Computed values

isolated Ta adatom on Mo(110) under 1.5% biaxial tensile strain by transition-state theory on RPBE with r2SCAN+rVV10's prefactor (remark: not checked against measurements) → rate per path of hopping in the easiest direction (25 °C) 1500 s⁻¹, rate per path of hopping in the easiest direction (100 °C) 96000 s⁻¹, rate per path of hopping in the easiest direction (250 °C) 1.1e+07 s⁻¹, rate per path of hopping in the easiest direction (400 °C) 1.5e+08 s⁻¹